Calculated properties

| formula | theory | remark | result |
|---|---|---|---|
| Fm-3m PbTe(100) on P-421m BaSe3(001) | r²SCAN+rVV10 | - | ideal work of separation (W_sep) 0.31 J/m^2; shortest film–substrate distance 2.99 Å; interface dipole barrier -0.32 eV |
| W(110) on Ti-ended Ti2SnC(0001) (211 MAX structure) | r²SCAN+rVV10 | - | separation work 5.08 J/m^2; work of adhesion W_ad (at most 2γ_metal) 5.08 J/m^2; θ_c 73 degrees; metal–substrate distance 2.39 Å |
| MgCu2(111) (Fd-3m) on a Ba3V2O8(0001) (R-3m) substrate | r²SCAN+rVV10 | this method failed a lab check: work of separation | ideal work of separation (W_sep) 1.13 J/m^2 |
| Ce(111)/Sr-terminated SrHfO3(101) (orthorhombic perovskite type) interface | r²SCAN+rVV10 | this method failed a lab check: a work of adhesion's change between two substrates | separation work 1.40 J/m^2; work of adhesion W_ad (at most 2γ_metal) 1.40 J/m^2; θ_c 92 degrees |